crystal; system; functional; remark; log10 of the net rate per site in s⁻¹, ignoring competing reactions (250 °C); log10 of the net rate per site in s⁻¹, ignoring competing reactions (400 °C); log10 of the net rate per site in s⁻¹, ignoring competing reactions (550 °C)
amorphous MoO₃ slab with a surface OH density of 4.1 per nm², modeling the native oxide on molybdenum; "reaction MoCl5 → MoCl4* + Cl* at a full inhibitor layer of bis(dimethylamino)dimethylsilane (bound by SiMe2(NMe2)2 + H* → SiC4H12N* + C2H7N; 2.0 per nm²), supercell area 1.46 nm², p_gas = 10 Pa"; transition-state theory on r2SCAN+rVV10; "not checked against measurements; a product has no bond to the surface, and might desorb; a structure isn't fully relaxed; a surface atom is drawn up, over an unknown barrier; an unconfirmed saddle; one patch of a glass that a learned potential made; the product can fall back, so it assumes a further step that takes 1 s; with estimated vibrations"; -1.2; -4.2; -6.0